DFT results

* Ti4AsN2S (P-6m2): HSE12s volume 12.2 Å³ per atom